Au₂CrO₂ (space group P3̄m1, no. 164) / r2SCAN+SOC (remark: doubtful: the k-mesh, or the interpolation on it, may be too coarse) / magnetization M 0.54 μ_B/atom
Ir₂CoNi (space group C2/m, no. 12), ε_[100] = -0.75%, uniaxial / hybrid DFT (HSE06) / magnetization M 1.08 μ_B/atom
HfMo4Se10 (space group P-3m1), on the lattice of HfSn4Se10 / optB88-vdW / magnetization M 0.00 μ_B/atom
Sc₂CrN₃ (space group I4/mmm, no. 139), lattice fixed to that of Sc₂TiN₃ / rVV10 / magnetization M 0.47 μ_B/atom
Mn₂RuGa₃ (space group P4/mmm, no. 123) / r2SCAN+rVV10 / magnetization M 1.17 μ_B/atom
Co₉Al₂Ga (space group Immm, no. 71) / DFT (r2SCAN) / magnetization M 1.23 μ_B/atom
W2Ti3C5 (space group P-6m2) / WC / magnetization M 0.04 μ_B/atom
Ba₂Co₂OSe₂F₂ (space group I4/mmm, no. 139) / r2SCAN+SOC / magnetization M 0.67 μ_B/atom
RbFeIrAs₂ (space group I4̄m2, no. 119) / optB88-vdW+SOC / magnetization M 0.08 μ_B/atom
BaMn2Sb2 (space group I4/mmm), +3% uniaxial strain along [100] / hybrid DFT (HSE06) (remark: not the ground state) / magnetization M 1.97 μ_B/atom
PdNi (space group R3̄m, no. 166) / hybrid DFT (HSE06) / magnetization M 0.59 μ_B/atom
MnPtCu2 (space group I4/mmm), +1.5% uniaxial strain along [110] / DFT (r2SCAN) / magnetization M 1.09 μ_B/atom
CoPd₃Ni₄ (space group P4/mmm, no. 123) / hybrid DFT (HSE06) (remark: doubtful: the cell isn't fully relaxed) / magnetization M 0.93 μ_B/atom
FeMn₄ (space group I4/m, no. 87), under 4 GPa pressure / MS-B86bl / magnetization M 0.00 μ_B/atom
Pt₂CoAl (space group P4/mmm, no. 123) / r2SCAN+SOC / magnetization M 0.51 μ_B/atom
MgCuF4 (space group P21/c) / hybrid DFT (HSE06) / magnetization M 0.17 μ_B/atom
K₂MnI₅Br (space group I4mm, no. 107), lattice fixed to that of Rb₂MnI₅Br / DFT (LDA) / magnetization M 0.36 μ_B/atom
Pt₂Cu₃Ni₃ (space group Fmmm, no. 69) / WC / magnetization M 0.00 μ_B/atom
YCu (space group P6₃/mmc, no. 194), lattice fixed to that of YPt / DFT (r2SCAN) / magnetization M 0.20 μ_B/atom
Sr2Cr2OS2F2 (space group I4/mmm), at 12 GPa / hybrid DFT (HSE06) / magnetization M 0.89 μ_B/atom
TiCoRuCu (space group F4̄3m, no. 216) / hybrid DFT (HSE06) / magnetization M 0.45 μ_B/atom
Mn₂Co₃Tl (space group Cmmm, no. 65), lattice fixed to that of Mn₂Co₃Al / DFT-PBEsol / magnetization M 1.36 μ_B/atom
Ca2Fe4B4ON (space group Cmmm) / DFT-PBEsol / magnetization M 0.40 μ_B/atom
Fe₅SiAs (space group P4/mmm, no. 123) / LDA (VWN) / magnetization M 1.21 μ_B/atom
Fe₃PtPd₂ (space group Cmmm, no. 65) / MS1 / magnetization M 1.71 μ_B/atom
TbRu₂B₂ (space group I4/mmm, no. 139), uniaxial strain ∥ [110]: -1.5%, transverse dimensions constant / PBEsol+SOC / magnetization M 1.21 μ_B/atom
BaIrSnO₆ (space group P312, no. 149) / DFT-PBEsol (remark: not the ground state) / magnetization M 0.30 μ_B/atom
FeCo3Cu2 (space group P2/m) / mTASK / magnetization M 1.46 μ_B/atom
Lu₂CrAuC (space group P4/mmm, no. 123), under 4 GPa pressure / AM05 / magnetization M 0.45 μ_B/atom
MnNi₅ (space group P6̄m2, no. 187) / hybrid DFT (HSE06) / magnetization M 1.43 μ_B/atom
Ti₃PdAg₂ (space group P4/mmm, no. 123) / r2SCAN+SOC / magnetization M 0.50 μ_B/atom
Ni6FeSb (space group Cmmm) / DFT-PBEsol / magnetization M 0.50 μ_B/atom